First-principles data

The O vacancy in Ga1 In1 O4 Zn1 (space group R3m) (ordered model, (1 Ga + 3 In)-coordinated O site, neutral) was studied in PBEsol (remark: its small supercell probably lowers the symmetry; a lower structure may have been missed; this charge state may not be the stable one), where its distance from the vacant site to In (the 2 nearest In) equals 2.14 Å, its distance from the vacant site to In (the 3rd nearest In) equals 2.21 Å, its distance from the vacant site to Ga (the nearest Ga) equals 2.22 Å and its distance from the vacant site to O (the 3 nearest O) equals 2.59 Å.